Calculated properties

At the LDA + Kubo-Greenwood on PBEsol geometries level, randomly placed S atoms on Al sites in RuAl [Pm-3m] (6.1 per 100 lattice sites, or 12% of the Al sites, atoms at rest, averaged over directions) (remark: not checked against measurements) shows a residual resistivity ρ$_{0}$ of 22.4 μΩ-cm and a residual resistivity per unit defect concentration of 3.7 μΩ cm per % of sites.
According to PBEsol + Kubo-Greenwood, antisite disorder in RhAl [Pm-3m] (long-range order parameter 0.51, where 1 is ordered and 0 random, atoms at rest, averaged over directions) (remark: not checked against measurements; the lattice partly rebuilt itself on relaxing; a cell changed shape, which a film might not allow; not fully relaxed) has a residual resistivity ρ$_{0}$ of 165 μΩ-cm.
According to r²SCAN + Kubo-Greenwood on PBEsol geometries, antisite disorder in Ru2Si [Pnma] (long-range order parameter 0.74, where 1 is ordered and 0 random, atoms at rest, averaged over directions) (remark: not checked against measurements) has a residual resistivity ρ$_{0}$ of 185 μΩ-cm.
According to r²SCAN + Kubo-Greenwood on PBEsol geometries, nickel atoms randomly occupying silicon lattice sites in nickel monosilicide [Pnma] (Si-site fraction 24%, overall site fraction 12.0/100, no phonons, direction-averaged) (remark: not checked against measurements; the lattice partly rebuilt itself on relaxing; a cell changed shape, which a film might not allow) has a residual resistivity ρ$_{0}$ of 84.5 μΩ-cm and a residual resistivity per unit defect concentration of 7.1 μΩ cm per % of sites.
According to r²SCAN + Kubo-Greenwood on PBEsol geometries, randomly placed Al vacancies in Al3Zr [Pm-3m] (5.8 per 100 lattice sites, or 8% of the Al sites, atoms at rest, averaged over directions) (remark: not checked against measurements) has a residual resistivity ρ$_{0}$ of 36.0 μΩ-cm and a residual resistivity per unit defect concentration of 6.2 μΩ cm per % of sites.
According to LDA + Kubo-Greenwood on PBEsol geometries, anti-site disordering in Al3 Lu1 [Pm$\bar{3}$m] (direction-averaged, atomic motion neglected, long-range order 0.00, ordered limit 1, random limit 0) (remark: not checked against measurements; the lattice partly rebuilt itself on relaxing; a cell changed shape, which a film might not allow) has a residual resistivity ρ$_{0}$ of 103 μΩ-cm.
At the LDA + Kubo-Greenwood on PBEsol geometries level, randomly located tantalum vacancy defects (V_Ta) in ditantalum nitride [P$\bar{3}$m1] (Ta-site fraction 9%, overall site fraction 6.1/100, no phonons, direction-averaged) (remark: not checked against measurements) shows a residual resistivity ρ$_{0}$ of 124 μΩ-cm and a residual resistivity per unit defect concentration of 20 μΩ cm per % of sites.
According to LDA + Kubo-Greenwood on PBEsol geometries, randomly placed B atoms on Si sites in MoSi2 [I4/mmm] (3.2 per 100 lattice sites, or 5% of the Si sites, atoms at rest, averaged over directions) (remark: not checked against measurements; over 15% unsure, as the sampled cells differ; the extrapolation to zero broadening is over 20% unsure; the cells have too few levels near the Fermi level for a sure extrapolation; may be somewhat high, as the method gives the perfect crystal a resistivity too; the host has few or slow carriers, so it may be off severalfold) has a residual resistivity ρ$_{0}$ of 18.7 μΩ-cm and a residual resistivity per unit defect concentration of 5.9 μΩ cm per % of sites.
According to r²SCAN + Kubo-Greenwood on PBEsol geometries, randomly located silicon vacancy defects (V_Si) in trimolybdenum silicide [Pm$\bar{3}$n] (Si-site fraction 48%, overall site fraction 12.0/100, no phonons, direction-averaged) (remark: not checked against measurements) has a residual resistivity ρ$_{0}$ of 88.8 μΩ-cm and a residual resistivity per unit defect concentration of 7.4 μΩ cm per % of sites.
At the LDA + Kubo-Greenwood on PBEsol geometries level, randomly located aluminum vacancy defects (V_Al) in titanium trialuminide [I4/mmm] (DO22 structure, 6.2 defects/100 lattice sites = 8% of Al positions, stationary atoms, avg. over all directions) (remark: not checked against measurements) shows a residual resistivity ρ$_{0}$ of 102 μΩ-cm and a residual resistivity per unit defect concentration of 16 μΩ cm per % of sites.
According to r²SCAN + Kubo-Greenwood on PBEsol geometries, randomly placed Sc vacancies in Al3Sc [Pm-3m] (5.8 per 100 lattice sites, or 23% of the Sc sites, atoms at rest, averaged over directions) (remark: not checked against measurements) has a residual resistivity ρ$_{0}$ of 57.2 μΩ-cm and a residual resistivity per unit defect concentration of 9.9 μΩ cm per % of sites.
At the LDA + Kubo-Greenwood on PBEsol geometries level, H atoms randomly occupying interstitial sites in tungsten disilicide [I4/mmm] (3.2 defects per 100 lattice sites, static lattice, directionally averaged) (remark: not checked against measurements; over 15% unsure, as the sampled cells differ; the extrapolation to zero broadening is over 20% unsure; the cells have too few levels near the Fermi level for a sure extrapolation; may be somewhat high, as the method gives the perfect crystal a resistivity too; the host has few or slow carriers, so it may be off severalfold) shows a residual resistivity ρ$_{0}$ of 5.2 μΩ-cm and a residual resistivity per unit defect concentration of 1.6 μΩ cm per % of sites.
According to LDA + Kubo-Greenwood on PBEsol geometries, O atoms randomly occupying interstitial sites in tantalum metal [Im$\bar{3}$m] (12.0 defects per 100 lattice sites, static lattice, directionally averaged) (remark: not checked against measurements) has a residual resistivity ρ$_{0}$ of 63.3 μΩ-cm and a residual resistivity per unit defect concentration of 5.3 μΩ cm per % of sites.
At the PBEsol + Kubo-Greenwood level, randomly located silicon vacancy defects (V_Si) in platinum silicide [Pnma] (Si-site fraction 24%, overall site fraction 12.0/100, no phonons, direction-averaged) (remark: not checked against measurements; the perfect host distorts too; part may come from the host's own distortion; a cell changed shape, which a film might not allow) shows a residual resistivity ρ$_{0}$ of 159 μΩ-cm and a residual resistivity per unit defect concentration of 13 μΩ cm per % of sites.
According to LDA + Kubo-Greenwood on PBEsol geometries, silicon atoms randomly occupying tantalum lattice sites in tantalum monocarbide [Fm$\bar{3}$m] (Ta-site fraction 24%, overall site fraction 12.0/100, no phonons, direction-averaged) (remark: not checked against measurements) has a residual resistivity ρ$_{0}$ of 92.8 μΩ-cm and a residual resistivity per unit defect concentration of 7.7 μΩ cm per % of sites.
According to PBEsol + Kubo-Greenwood, O atoms randomly occupying interstitial sites in titanium disilicide [Fddd] (2.9 defects per 100 lattice sites, static lattice, directionally averaged) (remark: not checked against measurements; the interstitials may not be on their most stable site; another site could change it twofold or more) has a residual resistivity ρ$_{0}$ of 56.8 μΩ-cm and a residual resistivity per unit defect concentration of 20 μΩ cm per % of sites.
At the LDA + Kubo-Greenwood on PBEsol geometries level, aluminum atoms randomly occupying ruthenium lattice sites in Al3 Ru2 [I4/mmm] (Ru-site fraction 30%, overall site fraction 12.0/100, no phonons, direction-averaged) (remark: not checked against measurements; the true value may be far higher, owing to localization) shows a residual resistivity ρ$_{0}$ of 322 μΩ-cm and a residual resistivity per unit defect concentration of 27 μΩ cm per % of sites.
According to r²SCAN + Kubo-Greenwood on PBEsol geometries, randomly placed Ti atoms on Hf sites in HfN [Fm-3m] (2.9 per 100 lattice sites, or 6% of the Hf sites, atoms at rest, averaged over directions) (remark: not checked against measurements; the extrapolation to zero broadening is over 20% unsure) has a residual resistivity ρ$_{0}$ of 3.1 μΩ-cm and a residual resistivity per unit defect concentration of 1.1 μΩ cm per % of sites.
At the r²SCAN + Kubo-Greenwood on PBEsol geometries level, silicon atoms randomly occupying zirconium lattice sites in zirconium mononitride [Fm$\bar{3}$m] (Zr-site fraction 6%, overall site fraction 2.9/100, no phonons, direction-averaged) (remark: not checked against measurements) shows a residual resistivity ρ$_{0}$ of 31.7 μΩ-cm and a residual resistivity per unit defect concentration of 11 μΩ cm per % of sites.
At the LDA + Kubo-Greenwood on PBEsol geometries level, randomly placed Al atoms on Ir sites in IrAl [Pm-3m] (11.8 per 100 lattice sites, or 24% of the Ir sites, atoms at rest, averaged over directions) (remark: not checked against measurements; spin-orbit coupling, which is left out, would probably raise it; a cell changed shape, which a film might not allow) shows a residual resistivity ρ$_{0}$ of 90.4 μΩ-cm and a residual resistivity per unit defect concentration of 7.7 μΩ cm per % of sites.